## amorphous InGaZnO4 surface at a coverage of 6.9 OH per nm², surface Ga atom (bonded to 3 O, and to O of the adsorbate; 1.2 Å below the adsorbate-free surface's top heavy atom) beside intact adsorbed Si(OEt)4, surface coverage 0.86 nm⁻²
HSE06 ΔSCF on r²SCAN+rVV10 geometries results
remark: its lab check passed, but had no case like this; one small patch, and a learned potential made the glass; the surface is metastable, as it has a lower form; partly dissociated, with a bond stretched by over 18%; a bond of the surface opens
Ga 2p3/2 relative binding energy (substrate line set to zero): 0.52 eV